## an O vacancy near the interface of amorphous Al2O3 on monolayer MoS2, 1.5 Å into the amorphous Al2O3 from interface 1, at a site bonded to 3 Al, Fermi level at the VBM of monolayer MoS2, against O2 molecules
HSE06+D3(BJ) results
remark: one site in one model; not checked against measurements
formation energy, charge state 0: 6.28 eV

## product complex of the gas-phase ligand exchange Sc(MeCp)3 + AlCl3 → Sc(MeCp)2Cl + Al(MeCp)Cl2, spin-zero state
ωB97M-V//ωB97X-D3(BJ) results
remark: not checked against measurements
enthalpy at 298 K with respect to the infinitely separated reactants: -186.8 kJ/mol

## bare Rh(111), ordered monolayer of the carboxylic acid C3H6O2 (R-COOH → RCOO* + ½ H2, R = ethyl), 4.02 molecules per nm², 1 per cell
BEEF-vdW on rev-vdW-DF2 geometries results
remark: this kind of calculation missed its lab check; such changes were mostly too negative
ΔWF upon coating: -1.37 eV

## α-quartz silicon(IV) oxide, substitutional iridium impurity at the silicon site (Ir_Si), charge -1, spin 1, about C2 symmetry, nucleus: Si with 4 O at 1.60 to 1.62 Å, 3.03 Å from the atom with the most spin, mean of 2 alike
DD-PBE0 on HSE06 geometries results
remark: the isotropic part lacks core polarization
²⁹Si Fermi contact term: 3.56 MHz
A_dip(²⁹Si) (A∥ = A_iso + 2A_dip): -0.52 MHz